{"formula": "EuLi2GeS4", "sg": "I-42m, #121", "case": "(100) surface, 9.7 Å film", "xc": "PBEsol", "surface energy [J/m2]": 0.48}
{"formula": "IrGeP", "sg": "Pmn2_1, #31", "case": "(010) surface, 10.8 Å film", "xc": "optB86b-vdW", "remark": "doubtful: it includes the strain energy of another functional's geometry", "surface energy [J/m2]": 2.30}
{"formula": "CdHg2SSe2", "sg": "Cmc21", "case": "(100) surface, 6.4 Å film", "xc": "PBEsol", "surface energy [J/m2]": 0.20}
{"formula": "MoNb2Ti", "sg": "F-43m, #216", "case": "(110) surface, 4.5 Å film", "xc": "PET-OMat-S (machine-learned potential)", "surface energy [J/m2]": 1.94}
{"formula": "Sc2InN", "sg": "Cmcm", "case": "(001) surface, 9.0 Å film", "xc": "r2SCAN+D3(BJ)-ATM", "surface energy [J/m2]": 1.24}
{"formula": "AgLa2P2O", "sg": "C2/m, #12", "case": "(110) surface, 12.1 Å film", "xc": "HISS+SOC", "remark": "doubtful: it includes the strain energy of another functional's geometry", "surface energy [J/m2]": 1.11}
{"formula": "InSnBi", "sg": "I4mm", "case": "(100) surface, 3.6 Å film", "xc": "HSE06", "remark": "doubtful: it includes the strain energy of another functional's geometry", "surface energy [J/m2]": 0.35}
{"formula": "HfNiGa", "sg": "P-62m", "case": "(10-10) surface, 5.9 Å film", "xc": "PBEsol", "surface energy [J/m2]": 2.47}
{"formula": "lithium azide (LiN3)", "sg": "C2/m, #12", "case": "(010) surface, 8.2 Å film", "xc": "PET-OMat-S (machine-learned potential)", "surface energy [J/m2]": 0.15}
{"formula": "BiCdS2Cl", "sg": "C2/m, #12", "case": "(100) surface, 12.7 Å film", "xc": "HSE06", "surface energy [J/m2]": 0.32}
{"formula": "Zn2AuBaSi", "sg": "I4mm, #107", "case": "(100) surface, 6.6 Å film", "xc": "PBEsol", "surface energy [J/m2]": 0.90}
{"formula": "Zn4Rh5Si", "sg": "P4/mmm, #123", "case": "(101) surface, 5.8 Å film", "xc": "HSE06", "remark": "doubtful: it includes the strain energy of another functional's geometry", "surface energy [J/m2]": 2.12}
{"formula": "SnAu2Sb", "sg": "R3m, #160", "case": "(11-20) surface, 8.3 Å film", "xc": "PBEsol", "surface energy [J/m2]": 0.48}
{"formula": "Ni2CuAl2", "sg": "P3m1", "case": "(11-20) surface, 5.9 Å film", "xc": "r2SCAN+rVV10", "surface energy [J/m2]": 1.94}
{"formula": "Al5Ni2PtCo2", "sg": "P4/mmm, #123", "case": "(110) surface, 8.0 Å film", "xc": "vdW-DF2", "remark": "doubtful: it includes the strain energy of another functional's geometry", "surface energy [J/m2]": 1.16}
{"formula": "Ba4LaO5", "sg": "I4", "case": "(100) surface, 4.3 Å film", "xc": "SevenNet-l3i5 (machine-learned potential)", "remark": "doubtful", "surface energy [J/m2]": 0.39}